First-principles data

formula	symmetry	functional	centre of the most intense infrared absorption band [cm^-1]	infrared intensity IIR of the strongest IR-active phonon [km/mol]	sum of infrared (IR) band intensities [km/mol]	maximum polar LO phonon wavenumber [cm^-1]
AlCuS4Sn	Imma	r²SCAN	304	675	2785	419